DFT results

Q: What does PET-OMat-S (machine-learned potential) give for the V_Y^0 defect in YFeGe2 [R-3m] (32-atom cell, chemical potentials of the pure elements) (remark: not the ground state)?
A: The formation energy is 3.16 eV.

Task: estimate the hybrid DFT (HSE06) result for BeZnS2 [Cm].
Answer: volume 17.1 Å³/atom